{"formula": "zinc blende boron nitride", "case": "beryllium–vacancy defect pair (Be_B–Va_N), charge 0", "xc": "r2SCAN meta-GGA", "remark": "the vacancy's electrons may be shared out unevenly", "mean Bader charge per atom for 3 B atoms lying 2.0 Å from the defect center [e]": 1.75, "mean Bader charge per atom for 3 N atoms lying 2.0 Å from the defect center [e]": -2.26, "mean Bader charge per atom for 6 N atoms lying 2.6 Å from the defect center [e]": -2.21, "mean Bader charge per atom for 3 N atoms lying 3.2 Å from the defect center [e]": -2.22}